First-principles data

[r2SCAN meta-GGA] InGaZnO4 (amorphous, quench rate = 3 K/ps), Zn atom (neighbours O at 1.89, 1.91, 1.98 and 2.09 Å; nearest metal Zn at 2.68 Å), quenched, defect-free, sample ID 2 (remark: not checked against measurements; a learned potential made the glass): initial-state Zn 1s binding-energy shift (relative to its element's mean in the defect-free film) = -0.45 eV